Calculated properties

DFT-r2SCAN predicts that interstitial O near the interfaces of HfO2 on an interfacial SiO2 layer on Si(001) (d = 0.8 Å into Si from interface 1, upper SiO2/Si(001) face, 2-fold Si coordination for q = 0, 2-fold for q = -2) (remark: one site in one model; one charge is only metastable; the defect moves or rebonds away from this site; not converged with the cell's size; its depth differs with its charge; the same calculation in HSE06 missed its lab check) has a transition level above valence band of Si (0/-1) of 5.05 eV and a transition level above valence band of Si (-1/-2) of -3.66 eV.

TASK predicts that a silicon vacancy near the interface between SiO2 and Si(001) in model 3 (d = 7.6 Å into Si from interface 1, 4 bonded Si neighbours) (remark: one site in one model; one charge is only metastable; the same calculation in HSE06 missed its lab check) has a transition level above valence band of Si (+2/+1) of -0.48 eV and a transition level above valence band of Si (+1/0) of -0.05 eV.